DFT results

When Sn on Ga's site at the As core of the perfect 60° dislocation in GaAs (F-43m) (Burgers vector 1/2⟨110⟩, line along ⟨110⟩, glide plane (111), core structure: glide set, with a 5/7 ring and a single period, one defect per 16.0 Å of line) is calculated with r2SCAN (remark: this method missed its lab check in Si; includes the potential of a charged line, which depends on the cell), the dislocation binding energy for a Fermi level 0.16 eV above the valence band maximum, positive if attractive is 0.29 eV and the dislocation binding energy for a Fermi level 0.72 eV above the valence band maximum, positive if attractive is 0.29 eV.
When interstitial Mn at the Frank partial of interstitial type in Si (Fd-3m) (Burgers vector 1/3⟨111⟩, line along ⟨110⟩, fault plane (111), core structure: 5/7 ring, with every atom fourfold, one defect per 15.4 Å of line) is calculated with HSE06 on r2SCAN geometries (remark: the same calculation in r2SCAN missed its lab check), the dislocation binding energy for a Fermi level 0.19 eV above the valence band maximum, positive if attractive is 0.55 eV and the dislocation binding energy for a Fermi level 0.8 eV above the valence band maximum, positive if attractive is 0.82 eV.
When C replacing Si at an edge-type threading dislocation with an a-type Burgers vector in silicon carbide (P6_3mc) (4H polytype, Burgers vector 1/3⟨11-20⟩, line along [0001], glide plane (1-100), lowest core structure found, one defect per 10.1 Å of line) is calculated with HSE06 on r2SCAN geometries (remark: the same calculation in r2SCAN missed its lab check in Si; the core shifts or is rebuilt, so it depends on the defects' spacing; may not be converged with the cell's size; a better reconstructed core would probably bind less), the dislocation binding energy for a Fermi level 0.97 eV above the valence band maximum, positive if attractive is 4.18 eV and the dislocation binding energy for a Fermi level 1.89 eV above the valence band maximum, positive if attractive is 4.18 eV.
We ran r2SCAN on substitutional Sc on the Al site at a mixed-type threading dislocation with b = a + c in aluminum nitride (P6_3mc) (Burgers vector 1/3⟨11-23⟩, line along [0001], glide plane (1-100), lowest core structure found, one defect per 10.0 Å of line) (remark: this method missed its lab check in Si; may not be converged with the cell's size) and found that its dislocation binding energy for a Fermi level 0.9 eV above the valence band maximum, positive if attractive is 1.49 eV and its dislocation binding energy for a Fermi level 3.58 eV above the valence band maximum, positive if attractive is 2.09 eV.